## wurtzite-structure GaN containing 12.5 at.% strontium and 12.5 at.% germanium relative to total cations, no applied stress, one SQS realization with cell contents Ga36Sr6Ge6N48, uniformly poled (one domain)
GGA-PBEsol results
remark: not checked against measurements; the gap is narrow, which makes responses unsure
elastic constant C11: 257 GPa
elastic constant C12: 115 GPa
elastic constant C13: 91 GPa
elastic constant C33: 281 GPa
elastic constant C44: 69 GPa

## polar Pca2₁ Hf0.5Zr0.5O2 containing Gd on 6.25% of cation sites together with compensating O-site vacancies on 1.56% of O sites, (001) film, +3% biaxial strain, Hf15Zr15Gd2O63 SQS cell, single domain, axis 1 = long axis, axis 3 ∥ P (fluorite reference)
r2SCAN+rVV10 results
remark: not checked against measurements
elastic constant C11: 140 GPa
elastic constant C22: 325 GPa
elastic constant C33: 319 GPa
elastic constant C23: 93 GPa
elastic constant C13: 40 GPa
elastic constant C12: 21 GPa

## polar orthorhombic (Pca21) HfO2 with Ti on 6.25% of the cation sites, (111) film at +1% biaxial strain, one quasi-random Hf30Ti2O64 cell, single domain, axis 1 the long one and 3 along the polarization as counted from fluorite
GGA-PBEsol results
remark: not checked against measurements
elastic constant C11: 297 GPa
elastic constant C22: 371 GPa
elastic constant C33: 369 GPa
elastic constant C23: 110 GPa
elastic constant C13: 74 GPa
elastic constant C12: 102 GPa

## polar orthorhombic (Pca21) HfO2 with Ce on 25% of the cation sites, stress-free, one quasi-random Hf24Ce8O64 cell, single domain, axis 1 the long one and 3 along the polarization as counted from fluorite
HSE06 results
remark: not checked against measurements
elastic constant C11: 317 GPa
elastic constant C22: 402 GPa
elastic constant C33: 398 GPa
elastic constant C23: 145 GPa
elastic constant C13: 110 GPa
elastic constant C12: 137 GPa

## polar Pca2₁ Hf0.5Zr0.5O2 containing Y on 6.25% of cation sites together with compensating O-site vacancies on 1.56% of O sites, (111) film, +3% biaxial strain, Hf15Zr15Y2O63 SQS cell, single domain, axis 1 = long axis, axis 3 ∥ P (fluorite reference)
LDA results
remark: not checked against measurements
elastic constant C11: 295 GPa
elastic constant C22: 364 GPa
elastic constant C33: 365 GPa
elastic constant C23: 109 GPa
elastic constant C13: 85 GPa
elastic constant C12: 103 GPa

## polar Pca2₁ Hf0.5Zr0.5O2 containing Ga on 12.5% of cation sites together with compensating O-site vacancies on 3.12% of O sites, (001) film, +2% biaxial strain, Hf14Zr14Ga4O62 SQS cell, single domain, axis 1 = long axis, axis 3 ∥ P (fluorite reference)
r2SCAN+rVV10 results
remark: not checked against measurements; the polar phase is strongly distorted
elastic constant C11: 203 GPa
elastic constant C22: 329 GPa
elastic constant C33: 332 GPa
elastic constant C23: 106 GPa
elastic constant C13: 61 GPa
elastic constant C12: 58 GPa

## wz-AlN with a cation-site B concentration of 16.7%, (0001) film, +1% biaxial strain, one Al40B8N48 SQS, single-domain
r2SCAN+rVV10 results
remark: not checked against measurements
elastic constant C11: 413 GPa
elastic constant C12: 133 GPa
elastic constant C13: 118 GPa
elastic constant C33: 382 GPa
elastic constant C44: 134 GPa

## wz-GaN with a cation-site La concentration of 33.3%, (0001) film, +1% biaxial strain, one Ga32La16N48 SQS, single-domain
LDA results
remark: not checked against measurements
elastic constant C11: 172 GPa
elastic constant C12: 100 GPa
elastic constant C13: 100 GPa
elastic constant C33: 191 GPa
elastic constant C44: 35 GPa

## polar orthorhombic (Pca21) HfO2 with Sc on 3.12% of the cation sites and Nb on 3.12% of the cation sites, stress-free, one quasi-random Hf30ScNbO64 cell, single domain, axis 1 the long one and 3 along the polarization as counted from fluorite
HSE06 results
remark: not checked against measurements
elastic constant C11: 369 GPa
elastic constant C22: 419 GPa
elastic constant C33: 412 GPa
elastic constant C23: 132 GPa
elastic constant C13: 102 GPa
elastic constant C12: 139 GPa

## wurtzite AlN with Zr on 6.25% of the cation sites and compensating vacancies on 2.08% of the cation sites, (0001) film at +2% biaxial strain, one quasi-random Al44Zr3N48 cell, single domain
LDA results
remark: not checked against measurements
elastic constant C11: 330 GPa
elastic constant C12: 123 GPa
elastic constant C13: 116 GPa
elastic constant C33: 247 GPa
elastic constant C44: 117 GPa

## wurtzite-structure GaN containing 8.33 at.% magnesium and 8.33 at.% silicon relative to total cations, no applied stress, one SQS realization with cell contents Ga40Mg4Si4N48, uniformly poled (one domain)
LDA results
remark: not checked against measurements
elastic constant C11: 353 GPa
elastic constant C12: 135 GPa
elastic constant C13: 101 GPa
elastic constant C33: 384 GPa
elastic constant C44: 93 GPa

## polar Pca2₁ ZrO2 containing Sc on 6.25% of cation sites together with compensating O-site vacancies on 1.56% of O sites, (111) film, -2% biaxial strain, Zr30Sc2O63 SQS cell, single domain, axis 1 = long axis, axis 3 ∥ P (fluorite reference)
r²SCAN results
remark: not checked against measurements
elastic constant C11: 391 GPa
elastic constant C22: 391 GPa
elastic constant C33: 390 GPa
elastic constant C23: 136 GPa
elastic constant C13: 128 GPa
elastic constant C12: 166 GPa

## wurtzite-structure AlN containing 12.5 at.% lithium and 12.5 at.% phosphorus relative to total cations, no applied stress, one SQS realization with cell contents Al36Li6P6N48, uniformly poled (one domain)
LDA results
remark: not checked against measurements
elastic constant C11: 317 GPa
elastic constant C12: 116 GPa
elastic constant C13: 107 GPa
elastic constant C33: 248 GPa
elastic constant C44: 95 GPa

## polar orthorhombic (Pca21) ZrO2 with Pr on 6.25% of the cation sites and compensating vacancies on 1.56% of the O sites, stress-free, one quasi-random Zr30Pr2O63 cell, single domain, axis 1 the long one and 3 along the polarization as counted from fluorite
r²SCAN results
remark: not checked against measurements
elastic constant C11: 323 GPa
elastic constant C22: 357 GPa
elastic constant C33: 357 GPa
elastic constant C23: 119 GPa
elastic constant C13: 99 GPa
elastic constant C12: 126 GPa

## wz-Ga0.75Sc0.25N with a cation-site La concentration of 16.7%, no applied stress, one SQS realization with cell contents Ga28Sc12La8N48, uniformly poled (one domain)
GGA-PBEsol results
remark: not checked against measurements
elastic constant C11: 197 GPa
elastic constant C12: 118 GPa
elastic constant C13: 108 GPa
elastic constant C33: 195 GPa
elastic constant C44: 52 GPa

## wz-GaN with a cation-site In concentration of 8.33%, (0001) film, +3% biaxial strain, one Ga44In4N48 SQS, single-domain
LDA results
remark: not checked against measurements
elastic constant C11: 299 GPa
elastic constant C12: 91 GPa
elastic constant C13: 88 GPa
elastic constant C33: 327 GPa
elastic constant C44: 94 GPa

## polar orthorhombic (Pca21) Hf0.5Zr0.5O2 with Ce on 12.5% of the cation sites, (001) film at 0% biaxial strain, one quasi-random Hf14Zr14Ce4O64 cell, single domain, axis 1 the long one and 3 along the polarization as counted from fluorite
r²SCAN results
remark: not checked against measurements
elastic constant C11: 338 GPa
elastic constant C22: 386 GPa
elastic constant C33: 382 GPa
elastic constant C23: 135 GPa
elastic constant C13: 110 GPa
elastic constant C12: 137 GPa

## ferroelectric Pca21-phase HfO2 with uncompensated V_O (1.56% of O sites), (111) film, biaxial misfit strain -2%, Hf32O63 computational cell, one domain, axis 1 longest, P defined relative to fluorite and pointing along axis 3
LDA results
remark: not checked against measurements
elastic constant C11: 468 GPa
elastic constant C22: 425 GPa
elastic constant C33: 382 GPa
elastic constant C23: 147 GPa
elastic constant C13: 156 GPa
elastic constant C12: 204 GPa

## polar Pca2₁ HfO2 containing Mg on 3.12% of cation sites together with compensating O-site vacancies on 1.56% of O sites, (001) film, -1% biaxial strain, Hf31MgO63 SQS cell, single domain, axis 1 = long axis, axis 3 ∥ P (fluorite reference)
GGA-PBEsol results
remark: not checked against measurements
elastic constant C11: 410 GPa
elastic constant C22: 392 GPa
elastic constant C33: 402 GPa
elastic constant C23: 139 GPa
elastic constant C13: 129 GPa
elastic constant C12: 171 GPa

## polar orthorhombic (Pca21) ZrO2 with Nb on 12.5% of the cation sites and N on 6.25% of the anion sites, zero external stress, one Zr28Nb4O60N4 SQS supercell, one domain, index 1 for the long axis and 3 for the polar axis, pointing along P relative to fluorite
LDA results
remark: not checked against measurements
elastic constant C11: 406 GPa
elastic constant C22: 399 GPa
elastic constant C33: 389 GPa
elastic constant C23: 139 GPa
elastic constant C13: 130 GPa
elastic constant C12: 164 GPa

## polar Pca2₁ ZrO2 containing Ba on 6.25% of cation sites together with compensating O-site vacancies on 3.12% of O sites, (001) film, -2% biaxial strain, Zr30Ba2O62 SQS cell, single domain, axis 1 = long axis, axis 3 ∥ P (fluorite reference)
LDA results
remark: not checked against measurements
elastic constant C11: 401 GPa
elastic constant C22: 315 GPa
elastic constant C33: 346 GPa
elastic constant C23: 121 GPa
elastic constant C13: 135 GPa
elastic constant C12: 178 GPa

## polar orthorhombic (Pca21) ZrO2 with Y on 12.5% of the cation sites and compensating vacancies on 3.12% of the O sites, stress-free, one quasi-random Zr28Y4O62 cell, single domain, axis 1 the long one and 3 along the polarization as counted from fluorite
HSE06 results
remark: not checked against measurements; a more distorted form of the stress-free polar phase is lower
elastic constant C11: 327 GPa
elastic constant C22: 372 GPa
elastic constant C33: 385 GPa
elastic constant C23: 131 GPa
elastic constant C13: 105 GPa
elastic constant C12: 132 GPa

## wurtzite-structure GaN containing 12.5 at.% zinc and 12.5 at.% silicon relative to total cations, no applied stress, one SQS realization with cell contents Ga36Zn6Si6N48, uniformly poled (one domain)
GGA-PBEsol results
remark: not checked against measurements
elastic constant C11: 336 GPa
elastic constant C12: 128 GPa
elastic constant C13: 96 GPa
elastic constant C33: 372 GPa
elastic constant C44: 89 GPa

## polar orthorhombic (Pca21) HfO2 with N on 3.12% of the anion sites and compensating vacancies on 1.56% of the O sites, (001) film at +2% biaxial strain, Hf32O61N2 cell, single domain, axis 1 the long one and 3 along the polarization as counted from fluorite
r²SCAN results
remark: not checked against measurements
elastic constant C11: 252 GPa
elastic constant C22: 379 GPa
elastic constant C33: 379 GPa
elastic constant C23: 113 GPa
elastic constant C13: 69 GPa
elastic constant C12: 76 GPa

## Ge-alloyed polar Pca2₁ ZrO2 with Ge on 9.38% of cation sites, zero external stress, one Zr29Ge3O64 SQS supercell, one domain, index 1 for the long axis and 3 for the polar axis, pointing along P relative to fluorite
HSE06 results
remark: not checked against measurements; the polar phase is strongly distorted
elastic constant C11: 232 GPa
elastic constant C22: 377 GPa
elastic constant C33: 385 GPa
elastic constant C23: 139 GPa
elastic constant C13: 67 GPa
elastic constant C12: 104 GPa

## polar orthorhombic (Pca21) Hf0.5Zr0.5O2, (101) film at -2% biaxial strain, one quasi-random Hf16Zr16O64 cell, single domain, axis 1 the long one and 3 along the polarization as counted from fluorite
r2SCAN+rVV10 results
remark: not checked against measurements
elastic constant C11: 436 GPa
elastic constant C22: 394 GPa
elastic constant C33: 391 GPa
elastic constant C23: 137 GPa
elastic constant C13: 133 GPa
elastic constant C12: 185 GPa

## polar Pca2₁ HfO2 containing Yb on 12.5% of cation sites together with compensating O-site vacancies on 3.12% of O sites, zero external stress, one Hf28Yb4O62 SQS supercell, one domain, index 1 for the long axis and 3 for the polar axis, pointing along P relative to fluorite
GGA-PBEsol results
remark: not checked against measurements
elastic constant C11: 336 GPa
elastic constant C22: 375 GPa
elastic constant C33: 379 GPa
elastic constant C23: 131 GPa
elastic constant C13: 114 GPa
elastic constant C12: 145 GPa

## polar Pca2₁ Hf0.5Zr0.5O2 containing Mg on 3.12% of cation sites together with compensating O-site vacancies on 1.56% of O sites, (111) film, -3% biaxial strain, Zr16Hf15MgO63 SQS cell, single domain, axis 1 = long axis, axis 3 ∥ P (fluorite reference)
r2SCAN+rVV10 results
remark: not checked against measurements
elastic constant C11: 438 GPa
elastic constant C22: 415 GPa
elastic constant C33: 392 GPa
elastic constant C23: 141 GPa
elastic constant C13: 147 GPa
elastic constant C12: 187 GPa

## wurtzite Zn0.67Mg0.33O with Y on 4.17% of the cation sites and compensating vacancies on 2.08% of the cation sites, stress-free, one quasi-random Zn29Mg16Y2O48 cell, single domain
r²SCAN results
remark: not checked against measurements
elastic constant C11: 192 GPa
elastic constant C12: 115 GPa
elastic constant C13: 98 GPa
elastic constant C33: 165 GPa
elastic constant C44: 44 GPa

## w-ZnO with 4.17% Si and 4.17% compensating vacancies on the cation sublattice, no applied stress, one SQS realization with cell contents Zn44Si2O48, uniformly poled (one domain)
r²SCAN results
remark: not checked against measurements
elastic constant C11: 184 GPa
elastic constant C12: 107 GPa
elastic constant C13: 94 GPa
elastic constant C33: 197 GPa
elastic constant C44: 36 GPa

## polar orthorhombic (Pca21) ZrO2 with Ga on 12.5% of the cation sites and F on 6.25% of the anion sites, stress-free, one quasi-random Zr28Ga4O60F4 cell, single domain, axis 1 the long one and 3 along the polarization as counted from fluorite
LDA results
remark: not checked against measurements
elastic constant C11: 328 GPa
elastic constant C22: 356 GPa
elastic constant C33: 373 GPa
elastic constant C23: 130 GPa
elastic constant C13: 106 GPa
elastic constant C12: 128 GPa

## wurtzite Al0.75Sc0.25N with P on 8.33% of the anion sites, stress-free, one quasi-random Al36Sc12P4N44 cell, single domain
r2SCAN+rVV10 results
remark: not checked against measurements
elastic constant C11: 310 GPa
elastic constant C12: 149 GPa
elastic constant C13: 111 GPa
elastic constant C33: 248 GPa
elastic constant C44: 97 GPa